Simulation summary

With optB88-vdW//rev-vdW-DF2, we obtain for the reaction TaF5* + SiI3* → TaF4* + SiFI3* on the Si-terminated TaSi2(10-12) surface (remark: the same calculation in rev-vdW-DF2 missed its lab check; further bonds break past the saddle) an activation barrier from the separately adsorbed reactants of 0.67 eV. Calculations on the elementary step RhF6* + AlCl3* → RhF5* + AlCl3F* on Al/Rh-terminated RhAl(110) with r2SCAN+rVV10//rev-vdW-DF2 (remark: the same calculation in rev-vdW-DF2 missed its lab check; only an estimate, as no saddle converged; the top lies below the separated reactants or products) yield an activation barrier from the separately adsorbed reactants of -1.67 eV. Calculations on the reaction MoOCl4* + H* → MoOCl3* + HCl* on Mo(110) precovered with 10.7 H per nm² (1.12 nm² cell) with r2SCAN+rVV10//rev-vdW-DF2 (remark: the same calculation in rev-vdW-DF2 missed its lab check on clean surfaces' barriers; an adsorbed state may be short-lived; it may split as it lands; the layer rearranges into a higher form than its reference, and a lower one may exist; only an estimate, as no saddle converged) yield an activation barrier from the separately adsorbed reactants of 2.24 eV. Calculations on the surface reaction CH2CC* + O* ⟶ CHCC* + OH* on the Ru(10-15) slab with RPBE//rev-vdW-DF2 (remark: a much lower path may exist) yield an activation barrier from the separately adsorbed reactants of 2.07 eV.